DFT results

When a phosphorus-for-sulfur substitution (P_S) (site 5 of 7) in W₃TaS₇Se (space group #156) (14.3% P doping) is calculated with PBE+D3(BJ), the lattice parameter a is 3.187 Å, the cell parameter along the c axis is 24.40 Å, the ⟨d⟩ from the doped site to its 3 NNs is 2.521 Å and the change in cell volume per atom is -0.603 %.
We ran PBEsol on ScVTa₂O₈ (space group #44) and found that its mean nearest-neighbour (NN) distance of scandium for a coordination number of 6 is 2.083 Å.
When a (112̄0) slab of TiTaCN (space group #160) (4.6 Å thick film) is calculated with PBEsol, the average distance from each atom to its closest neighbor is 2.085 Å, the film thickness (nucleus to nucleus) is 3.179 Å and the minimum distance between any two atoms is 2.021 Å.
We ran r2SCAN on a (100) slab of Sc₃CoC₄ (space group #71) (8.5 Å thick film) and found that its surface energy σ is 2.40 J/m^2.
We ran vdW-DF-cx on a bismuth-for-niobium substitution (Bi_Nb) in NbWSe₃Te (space group #156) (1/4 substitution) (remark: doubtful: it includes the strain energy of another functional's geometry) and found that its substitution energy E_sub is 3.39 eV.
When a chlorine-for-tellurium substitution (Cl_Te) in a sheet of HfSeTe (14.3% Cl doping) is calculated with PBE, the distance between the outermost atomic planes is 3.402 Å, the ⟨d⟩ from the doped site to its 3 NNs is 2.703 Å and the areal strain based on area per atom is -1.815 %.
When a 2D sheet of HfSn₂S₅Se (space group #8) (2-layer slab) is calculated with PBE+D3(BJ), the average distance from each atom to its closest neighbor is 2.578 Å, the distance between the outermost atomic planes is 9.021 Å and the average interlayer distance d is 5.902 Å.
When a silicon-for-nitrogen substitution (Si_N) (site 6 of 6) in Ga₅AlN₆ (space group #156) (5.56% Si doping) is calculated with PBEsol (remark: doubtful: the moment doesn't fit the electron count, so bands are partly filled on this k-mesh), the total spin magnetic moment of the cell is 0.751 μB and the maximum local spin moment is 0.137 μB.
We ran vdW-DF-cx on a (001) slab of rutile stannic oxide (4.8 Å thick film) (remark: doubtful: it includes the strain energy of another functional's geometry) and found that its surface energy σ is 2.21 J/m^2.
We ran PBE on a (110) slab of ordered Sc₀.₅In₀.₅N (space group #123) (4.6 Å thick film) and found that its E_vac − E_VBM is 3.86 eV.
When a (110) film of Fe3Al (about 8 Å thick, with Ru for the outermost Fe) is calculated with r2SCAN, the magnetic moment per atom is 1.27 μB per atom.
We ran PBE on a neutral N interstitial in B20 NiSi (space group P213) (32-atom cell, Ni-rich) (remark: doubtful: it includes the strain energy of another functional's geometry) and found that its ΔE_f is 2.03 eV.
We ran LDA on ZrSn2GeSi2N8 (space group Pm) (remark: doubtful: it includes the strain energy of another functional's geometry) and found that its E_f is -0.68 eV per atom.
When an aluminum-for-lead substitution (Al_Pb) (site 1 of 3) in ordered PbS₀.₂Se₀.₈ (space group #12) (1/15 substitution) is calculated with AM05 (remark: doubtful: it includes the strain energy of another functional's geometry), the substitution energy E_sub is 0.52 eV.
We ran PBE on a (100) slab of FeCoN (space group #31) (4.2 Å thick film) and found that its work function φ is 4.53 eV.
When N substituting for C in 2H-SiC (space group P63mc) (1 in 18) is calculated with PBEsol, the substitution energy E_sub is 0.11 eV.
We ran PBE on the (001) surface of SnF2 (space group P41212) (15.0 Å film) and found that its CBM depth below vacuum is 2.74 eV.
When Cd₅ZnP₂BiAs (space group #38) is calculated with PET-OMat-S (machine-learned potential), the E_f is 0.02 eV per atom.
We ran PET-OMat-S (machine-learned potential) on ScNbSe4 (space group P2/m) (remark: doubtful: it includes the strain energy of another functional's geometry) and found that its E_f is -1.05 eV per atom.
We ran HSEsol on a (101̄0) slab of Al₆C₃SeS₂ (space group #157) (10.4 Å thick film) and found that its calculated energy gap is 2.31 eV.
When a (101̄0) slab of wurtzite cadmium sulphide (space group #186) (14.5 Å thick film) is calculated with r2SCAN, the calculated energy gap is 1.74 eV. As measured, bulk CdS (wurtzite, P63mc) has a band gap of 2.5 eV.
We ran PBE on a neutral magnesium-on-zirconium antisite (Mg_Zr) in ordered MgZr₀.₅Ti₀.₅S₃ (space group #146) (40-atom simulation cell) and found that its calculated largest E_g near the Fermi energy is 1.075 eV and its calculated occupied-unoccupied gap is 0.000 eV.
We ran LDA on a neutral Al-on-B antisite in AlB2N3 (space group Cm) (36-atom cell, from the pure elements) (remark: doubtful: it includes the strain energy of another functional's geometry) and found that its ΔE_f is 1.00 eV.
We ran r2SCAN+D3(BJ) on a (112̄0) slab of ScY₂AlO₆ (space group #187) (5.3 Å thick film) and found that its E_vac − E_VBM is 5.03 eV.
We ran PBE on a lead-for-titanium substitution (Pb_Ti) (site 2 of 4) in Ti₆CN₅ (space group #10) (1/12 substitution) and found that its electronic density of states near the Fermi level (within about 0.4 eV) is 0.415 states/eV per atom.
When a 2D sheet of ordered CrI₀.₅Cl₂.₅ is calculated with r2SCAN, the magnetic moment per atom is 0.75 μB per atom.
We ran revPBE on a (111) slab of γ-nickel (4.0 Å thick film) and found that its magnetic moment per atom is 0.71 μB per atom.
We ran PET-OMAD-S (machine-learned potential) on a neutral scandium-on-rhodium antisite (Sc_Rh) in ScRh₃B (space group #221) (40-atom simulation cell, with respect to the elemental phases) and found that its ΔE_f is 0.63 eV.
We ran PBEsol on a (101̄0) slab of Hg₃Zn₂CdS₃Se₃ (space group #157) (18.5 Å thick film) and found that its E_vac − E_VBM is 5.56 eV.
We ran PBE on the (11-20) surface of GaAl3AsSb3 (space group R3m) (6.5 Å film) and found that its average distance from each atom to its closest neighbor is 2.606 Å, its film thickness (nucleus to nucleus) is 4.975 Å and its minimum distance between any two atoms is 2.449 Å.
We ran PET-MAD-S 1.6 (machine-learned potential) on zinc-blende AlP (space group F-43m) and found that its volume per atom is 20.5 Å³ per atom.
When Hf₅Zr₂N₇ (space group #71) is calculated with PBEsol, the electronic density of states near the Fermi level (within about 0.4 eV) is 0.277 states/eV per atom.